Calculated properties

Task: estimate the r2SCAN+rVV10 result for NaHCl2 (R-3m).
Answer: volume 22.1 Å3/atom